{"formula": "AuCu3-type ScPd3", "xc": "r2SCAN", "Drude plasma energy ħΩ_p [eV]": 4.72, "√⟨v_F²⟩ [×10⁵ m/s]": 4.69, "product of resistivity and mean free path [×10⁻¹⁶ Ω m²]": 12.0}
{"formula": "monoclinic Al9 Ca1 Mn3", "sg": "C2/m", "xc": "r2SCAN", "Drude plasma energy ħΩ_p [eV]": 2.48, "√⟨v_F²⟩ [×10⁵ m/s]": 3.12, "product of resistivity and mean free path [×10⁻¹⁶ Ω m²]": 26.9, "min. plasma freq. [eV]": 2.31, "largest principal value of ωp [eV]": 2.58, "resistivity × MFP along the best axis [×10⁻¹⁶ Ω m²]": 25.8}
{"formula": "Ti2Nb6Sn", "sg": "C2/m", "xc": "r2SCAN", "Drude plasma energy ħΩ_p [eV]": 2.88, "√⟨v_F²⟩ [×10⁵ m/s]": 2.41, "product of resistivity and mean free path [×10⁻¹⁶ Ω m²]": 15.5, "min. plasma freq. [eV]": 2.64, "largest principal value of ωp [eV]": 3.12, "resistivity × MFP along the best axis [×10⁻¹⁶ Ω m²]": 13.9}
{"formula": "orthorhombic Cu3 Si5 Sr2", "sg": "Ibam", "xc": "r2SCAN", "Drude plasma energy ħΩ_p [eV]": 3.75, "√⟨v_F²⟩ [×10⁵ m/s]": 6.63, "product of resistivity and mean free path [×10⁻¹⁶ Ω m²]": 25.4, "min. plasma freq. [eV]": 2.74, "largest principal value of ωp [eV]": 4.79, "resistivity × MFP along the best axis [×10⁻¹⁶ Ω m²]": 16.1}
{"formula": "tetragonal Ag4 Sb1 Sn1", "sg": "P4mm", "xc": "r2SCAN", "Drude plasma energy ħΩ_p [eV]": 6.01, "√⟨v_F²⟩ [×10⁵ m/s]": 9.94, "product of resistivity and mean free path [×10⁻¹⁶ Ω m²]": 13.9, "min. plasma freq. [eV]": 5.08, "largest principal value of ωp [eV]": 6.43, "resistivity × MFP along the best axis [×10⁻¹⁶ Ω m²]": 12.2}
{"formula": "rhombohedral Ge3 Sb1 Sc8 Te4", "sg": "R-3m", "xc": "r2SCAN", "Drude plasma energy ħΩ_p [eV]": 2.68, "√⟨v_F²⟩ [×10⁵ m/s]": 5.80, "product of resistivity and mean free path [×10⁻¹⁶ Ω m²]": 40.2, "min. plasma freq. [eV]": 2.55, "largest principal value of ωp [eV]": 2.75, "resistivity × MFP along the best axis [×10⁻¹⁶ Ω m²]": 38.9}
{"formula": "cubic Mg2 Ni1 Rh1", "sg": "Fm-3m", "xc": "r2SCAN", "Drude plasma energy ħΩ_p [eV]": 5.59, "√⟨v_F²⟩ [×10⁵ m/s]": 6.17, "product of resistivity and mean free path [×10⁻¹⁶ Ω m²]": 11.0}
{"formula": "CaZrAs", "sg": "I4/mmm", "xc": "r2SCAN", "Drude plasma energy ħΩ_p [eV]": 3.46, "√⟨v_F²⟩ [×10⁵ m/s]": 3.94, "product of resistivity and mean free path [×10⁻¹⁶ Ω m²]": 18.2, "min. plasma freq. [eV]": 1.65, "largest principal value of ωp [eV]": 4.07, "resistivity × MFP along the best axis [×10⁻¹⁶ Ω m²]": 13.4}
{"formula": "tetragonal Hf2 N1 Sn2 Y2", "sg": "I4/mmm", "xc": "r2SCAN", "Drude plasma energy ħΩ_p [eV]": 2.77, "√⟨v_F²⟩ [×10⁵ m/s]": 3.12, "product of resistivity and mean free path [×10⁻¹⁶ Ω m²]": 21.0, "min. plasma freq. [eV]": 2.56, "largest principal value of ωp [eV]": 3.15, "resistivity × MFP along the best axis [×10⁻¹⁶ Ω m²]": 17.1}
{"formula": "Y3Zn4Sn2", "sg": "C2/m", "xc": "r2SCAN", "Drude plasma energy ħΩ_p [eV]": 2.77, "√⟨v_F²⟩ [×10⁵ m/s]": 4.33, "product of resistivity and mean free path [×10⁻¹⁶ Ω m²]": 29.3, "min. plasma freq. [eV]": 2.03, "largest principal value of ωp [eV]": 3.33, "resistivity × MFP along the best axis [×10⁻¹⁶ Ω m²]": 20.6}
{"formula": "tetragonal As1 Ge1 Ti1", "sg": "P4/nmm", "xc": "r2SCAN", "Drude plasma energy ħΩ_p [eV]": 4.77, "√⟨v_F²⟩ [×10⁵ m/s]": 6.46, "product of resistivity and mean free path [×10⁻¹⁶ Ω m²]": 14.8, "min. plasma freq. [eV]": 2.25, "largest principal value of ωp [eV]": 5.62, "resistivity × MFP along the best axis [×10⁻¹⁶ Ω m²]": 10.9}
{"formula": "Ba2AuZn4Ga3", "sg": "P-4m2", "xc": "r2SCAN", "Drude plasma energy ħΩ_p [eV]": 4.38, "√⟨v_F²⟩ [×10⁵ m/s]": 6.46, "product of resistivity and mean free path [×10⁻¹⁶ Ω m²]": 17.7, "min. plasma freq. [eV]": 3.17, "largest principal value of ωp [eV]": 4.87, "resistivity × MFP along the best axis [×10⁻¹⁶ Ω m²]": 14.2}